HgHI (P1); GLLB-SC; effective mass of electrons 0.44 mₑ
Li3TaO4 (I-43m); SCAN; effective mass of electrons 1.35 mₑ
Zn2Cd3STe4 (P1); r²SCAN; effective mass of electrons 0.11 mₑ
NiSiO3 (C2/c); optB88-vdW (remark: doubtful); effective mass of electrons 7.83 mₑ
fluorite-type MgF2 (Fm-3m); LDA; effective mass of electrons 0.49 mₑ
Cs2NaScH6 (Fm-3m); LDA+SOC; effective mass of electrons 0.85 mₑ
BaMgLaBiO5 (Imm2); PBEsol; effective mass of electrons 1.06 mₑ
GdScO3 (P2_1/m); PBEsol (remark: doubtful); effective mass of electrons 8.55 mₑ
LaYMo2N6 (Pm); r²SCAN; effective mass of electrons 0.92 mₑ
InGaSe3 (Cc); LDA; effective mass of electrons 0.11 mₑ
Re2SSeTe2 (P-1), two-dimensional structure, 3 layers; rVV10 (remark: doubtful); effective mass of electrons 1.48 mₑ
Ru4Sb3AsS4 (P1); r²SCAN; effective mass of electrons 0.88 mₑ